First-principles data

r2SCAN gives Li₂In₅ [P4/mbm] a hyperbolic spectral bandwidth Δ(ħω) of 0.00 eV and a mean interband ε″ (800–2500 nm) of 71.
r2SCAN predicts that Ba₂Pt₄ZnSn₃ [P4̄m2] has a hyperbolic spectral bandwidth Δ(ħω) of 0.00 eV and a mean interband ε″ (800–2500 nm) of 33.